Q: What does ωB97M(2)//PBE0-D3(BJ) give for the gas-phase reaction Si3H8 → SiH3SiSiH3 + H2 (remark: the same calculation in ωB97M-V missed its lab check on main-group barriers; the saddle lies below the separated products)?
A: The Eyring activation enthalpy at 298 K (single step) is 201.9 kJ mol⁻¹.

Q: What does PBE0-D3(BJ) give for the gas-phase reaction AlH2(OEt) → AlH2(OH) + C2H4 (remark: not checked against measurements)?
A: The one-step enthalpy of the transition state relative to the reactants at 298 K is 263.1 kJ mol⁻¹ and the single-step entropy of the transition state relative to the reactants at 298 K and 1 bar is 0 J/(mol K).

Q: What does CCSD(T)//PBE0-D3(BJ) give for the gas-phase reaction MoCp(allyl)(CO)2 + H2 → Mo(allyl)H(CO)2 + CpH (remark: not checked against measurements; the saddle lies below the separated products; oxidative addition wasn't searched)?
A: The ΔH‡ (298 K), one step, relative to separated reactants is 245.7 kJ mol⁻¹.

Task: estimate the r²SCAN-D4//PBE0-D3(BJ) result for the gas-phase reaction Mo(NEt2)6 + NH3 → Mo(NH2)(NEt2)5 + HNEt2 (remark: not checked against measurements; a species has a lower, rearranged form; the barrier from the reactants' complex may be much higher).
Answer: ΔH‡ (298 K), one step, relative to separated reactants 278.7 kJ mol⁻¹

Q: What does ωB97M(2)//PBE0-D3(BJ) give for the gas-phase reaction SiMe3(NEt2) + H2O → SiMe3(OH) + HNEt2 (remark: not checked against measurements; the barrier from the reactants' complex may be much higher)?
A: The ΔH‡ (298 K), one step, relative to separated reactants is 85.0 kJ mol⁻¹.

Q: What does CCSD(T)//PBE0-D3(BJ) give for the gas-phase reaction Ca(NEt2)2 → CaH(NEt2) + EtN=CHMe (remark: not checked against measurements; the saddle lies below the separated products)?
A: The one-step enthalpy of the transition state relative to the reactants at 298 K is 87.5 kJ mol⁻¹.

Q: What does ωB97M-V//PBE0-D3(BJ) give for the gas-phase reaction SiMe3(OEt) + HF → SiMe3F + EtOH (remark: not checked against measurements; the barrier from the reactants' complex may be much higher)?
A: The ΔH‡ (298 K), one step, relative to separated reactants is 64.9 kJ mol⁻¹, the G$_{TS}$ − ΣG(separated reactants) at 298 K and 1 bar, one step is 110 kJ mol⁻¹, the G$_{TS}$ − ΣG(separated reactants) at 500 K and 1 bar, one step is 141 kJ mol⁻¹ and the G$_{TS}$ − ΣG(separated reactants) at 700 K and 1 bar, one step is 173 kJ mol⁻¹.

Task: estimate the PW6B95-D3(BJ)//ωB97X-D3(BJ) result for the homogeneous gas reaction WO$_{2}$Cl$_{2}$ + NH$_{3}$ → WO(NH$_{2}$)(OH)Cl$_{2}$ (addition route) (remark: not checked against measurements).
Answer: enthalpic barrier at 298 K from infinitely separated reactants along the singlet reaction path 70.0 kJ mol⁻¹

Q: What does optB88-vdW//PBE0-D3(BJ) give for the gas-phase reaction Ti(CH3)2Cp2 → TiCp2 + C2H6 (remark: the same calculation in ωB97M-V missed its lab check on main-group barriers; the products need a change of spin)?
A: The Eyring activation enthalpy at 298 K (single step) is 151.0 kJ mol⁻¹.

Q: What does CCSD(T)//ωB97X-D3(BJ) give for the gas-phase conversion of MoCl$_{4}$ to MoCl$_{3}$I via protonolysis by HI with release of HCl (remark: the same calculation in ωB97M-V missed its lab check on activation energies; its basis overbinds saddles with such heavy atoms, so the barrier is probably too low)?
A: The H(TS) − H(separated reactants) at 298 K on the triplet (S = 1) surface is 46.1 kJ mol⁻¹.

Task: estimate the r²SCAN-D4//ωB97X-D3(BJ) result for the homogeneous gas reaction MoO$_{2}$I$_{2}$ + Si$_{2}$H$_{6}$ → MoO(SiH$_{3}$O)(SiH$_{3}$)I$_{2}$ (addition route) (remark: not checked against measurements).
Answer: enthalpic barrier at 298 K from infinitely separated reactants along the singlet reaction path 133.0 kJ mol⁻¹

Task: estimate the r²SCAN-D4//ωB97X-D3(BJ) result for the gas-phase protolysis SiH(CH3)3 + N2H4 → SiH(CH3)2(NHNH2) + CH4 (remark: the same calculation in ωB97M-V missed its lab check on activation energies).
Answer: enthalpic barrier at 298 K from infinitely separated reactants along the singlet reaction path 177.3 kJ mol⁻¹

Task: estimate the PBE0-D3(BJ)//ωB97X-D3(BJ) result for the gas-phase abstraction Ru(dmbd)(CO)3 + CH3 → Ru(CH3C(CH2)C(CH2)CH2)(CO)3 + CH4 (dmbd: 2,3-dimethylbutadiene) (remark: the same calculation in ωB97M-V missed its lab check on activation energies).
Answer: enthalpy barrier at 298 K with respect to the free reactants on the doublet potential energy surface 28.7 kJ mol⁻¹

Task: estimate the PBE0-D3(BJ)//ωB97X-D3(BJ) result for gas-phase ligand exchange between Ni(CH$_{2}$CHCH$_{2}$)$_{2}$ and Zn(C$_{2}$H$_{5}$)$_{2}$ to form Ni(CH$_{2}$CHCH$_{2}$)(C$_{2}$H$_{5}$) and Zn(CH$_{2}$CHCH$_{2}$)(C$_{2}$H$_{5}$) (remark: not checked against measurements; the saddle lies below the separated products).
Answer: enthalpic barrier at 298 K from infinitely separated reactants along the singlet reaction path 9.0 kJ mol⁻¹

Task: estimate the PBE0-D3(BJ) result for the gas-phase reaction SiH2(NEt2)2 + H2O → SiH(NEt2)2(OH) + H2 (remark: not checked against measurements; the barrier from the reactants' complex may be much higher).
Answer: ΔH‡ (298 K), one step, relative to separated reactants 107.7 kJ mol⁻¹ and single-step activation entropy from isolated reactants at T = 298 K, p = 1 bar -168 J/(mol K)

Task: estimate the ωB97M-V//PBE0-D3(BJ) result for the gas-phase reaction SnCl3(OEt) → SnCl3(OH) + C2H4 (remark: not checked against measurements).
Answer: one-step enthalpy of the transition state relative to the reactants at 298 K 244.1 kJ mol⁻¹, Δ‡G (one step, 298 K, 1 bar) 238 kJ mol⁻¹, Δ‡G (one step, 500 K, 1 bar) 234 kJ mol⁻¹ and Δ‡G (one step, 700 K, 1 bar) 230 kJ mol⁻¹

Task: estimate the r²SCAN-D4//ωB97X-D3(BJ) result for gas-phase ligand exchange between TiBr$_{4}$ and Si$_{2}$H$_{6}$ to form TiHBr$_{3}$ and SiH$_{3}$SiH$_{2}$Br (remark: not checked against measurements).
Answer: enthalpic barrier at 298 K from infinitely separated reactants along the singlet reaction path 114.0 kJ mol⁻¹

Q: What does CCSD(T)//ωB97X-D3(BJ) give for the gas-phase reaction HF + cyclo[NHSiH2NHSiH2] → NH2SiH2NHSiH2F (second reactant: a molecular model of a silazane ring of two Si; surface modeled: silicon nitride) (remark: not checked against measurements; a structure keeps a stray imaginary mode)?
A: The enthalpic barrier at 298 K from infinitely separated reactants along the singlet reaction path is 42.4 kJ mol⁻¹.

Q: What does PBE0-D3(BJ)//ωB97X-D3(BJ) give for the gas-phase reaction Al(CH3)3 + Si(OCH3)(OSiH3)3 → Al(OSi(OSiH3)3)(CH3)2 + C2H6 (second reactant: a molecular model of a methoxy group; surface modeled: silica) (remark: not checked against measurements)?
A: The enthalpic barrier at 298 K from infinitely separated reactants along the singlet reaction path is 160.0 kJ mol⁻¹.

Q: What does PBE0-D3(BJ) give for the gas-phase reaction MoOCl4 + H2 → Mo(O)HCl3 + HCl (remark: not checked against measurements)?
A: The ΔH‡ (298 K), one step, relative to separated reactants is 122.9 kJ mol⁻¹ and the single-step activation entropy from isolated reactants at T = 298 K, p = 1 bar is -109 J/(mol K).

Q: What does ωB97M(2)//PBE0-D3(BJ) give for the gas-phase reaction In(NMe2)3 + H2O → In(NMe2)2(OH) + HNMe2 (remark: not checked against measurements; the saddle lies below the separated products; the reactants first form a complex; the barrier from the reactants' complex may be much higher)?
A: The ΔH‡ (298 K), one step, relative to separated reactants is -44.1 kJ mol⁻¹.

Q: What does ωB97M-V//PBE0-D3(BJ) give for the gas-phase reaction SiMe3(NMe2) + HF → SiMe3F + HNMe2 (remark: not checked against measurements; the barrier from the reactants' complex may be much higher)?
A: The ΔH‡ (298 K), one step, relative to separated reactants is 8.5 kJ mol⁻¹, the G$_{TS}$ − ΣG(separated reactants) at 298 K and 1 bar, one step is 54 kJ mol⁻¹, the G$_{TS}$ − ΣG(separated reactants) at 500 K and 1 bar, one step is 86 kJ mol⁻¹ and the G$_{TS}$ − ΣG(separated reactants) at 700 K and 1 bar, one step is 118 kJ mol⁻¹.

Task: estimate the PBE0-D3(BJ) result for the gas-phase reaction Zr(OMe)4 + HF → ZrF(OMe)3 + MeOH (remark: not checked against measurements; the reactants first form a complex; the barrier from the reactants' complex may be much higher).
Answer: ΔH‡ (298 K), one step, relative to separated reactants -43.6 kJ mol⁻¹ and single-step activation entropy from isolated reactants at T = 298 K, p = 1 bar -131 J/(mol K)

Q: What does PW6B95-D3(BJ)//ωB97X-D3(BJ) give for the gas-phase reaction CoCp(CO)2 + C6H5OH → Co(OC6H5)(CO)2 + CpH (second reactant: a molecular model of a phenolic hydroxyl; surface modeled: an oxidised carbon mask, or a resist) (remark: not checked against measurements; the saddle lies below the separated products)?
A: The H(TS) − H(separated reactants) at 298 K on the triplet (S = 1) surface is 97.6 kJ mol⁻¹.

Task: estimate the r²SCAN-D4//PBE0-D3(BJ) result for the gas-phase reaction Ge(NEtMe)4 + NH3 → Ge(NH2)(NEtMe)3 + HNEtMe (remark: not checked against measurements; the barrier from the reactants' complex may be much higher).
Answer: ΔH‡ (298 K), one step, relative to separated reactants 116.4 kJ mol⁻¹

Q: What does PW6B95-D3(BJ)//ωB97X-D3(BJ) give for the gas-phase protolysis MoO2Cl2 + HI → MoO2ClI + HCl (remark: the same calculation in ωB97M-V missed its lab check on activation energies)?
A: The enthalpic barrier at 298 K from infinitely separated reactants along the singlet reaction path is 53.6 kJ mol⁻¹.

Q: What does CCSD(T)//PBE0-D3(BJ) give for the gas-phase reaction SiMe3(NHSiMe3) + H2O → SiMe3(OH) + SiMe3(NH2) (remark: not checked against measurements; the barrier from the reactants' complex may be much higher)?
A: The ΔH‡ (298 K), one step, relative to separated reactants is 115.8 kJ mol⁻¹.

Task: estimate the r²SCAN-D4//PBE0-D3(BJ) result for the gas-phase reaction TiCp(OiPr)3 → TiCp(OH)(OiPr)2 + propene (remark: not checked against measurements).
Answer: one-step enthalpy of the transition state relative to the reactants at 298 K 224.5 kJ mol⁻¹

Task: estimate the CCSD(T)//PBE0-D3(BJ) result for the gas-phase reaction WO2Br2 + SiH4 → WO2HBr + SiH3Br (remark: not checked against measurements).
Answer: ΔH‡ (298 K), one step, relative to separated reactants 109.9 kJ mol⁻¹

Task: estimate the ωB97M-V//ωB97X-D3(BJ) result for the gas-phase protolysis BF3 + HCl → BClF2 + HF (remark: this method missed its lab check on activation energies).
Answer: enthalpic barrier at 298 K from infinitely separated reactants along the singlet reaction path 108.2 kJ mol⁻¹

Task: estimate the r²SCAN-D4//ωB97X-D3(BJ) result for the abstraction SnCl$_{4}$(g) + H(g) → SnCl$_{3}$(g) + HCl(g) (remark: the same calculation in ωB97M-V missed its lab check on activation energies).
Answer: enthalpy barrier at 298 K with respect to the free reactants on the doublet potential energy surface -3.2 kJ mol⁻¹

Q: What does r²SCAN-D4//ωB97X-D3(BJ) give for the vapor-phase reaction of Ir(acac)(CO)$_{2}$ with SiH$_{4}$ to form the oxidative-addition product IrH(SiH$_{3}$)(acac)(CO)$_{2}$ (acac: acetylacetonate) (remark: the same calculation in ωB97M-V missed its lab check on activation energies)?
A: The enthalpic barrier at 298 K from infinitely separated reactants along the singlet reaction path is 52.3 kJ mol⁻¹.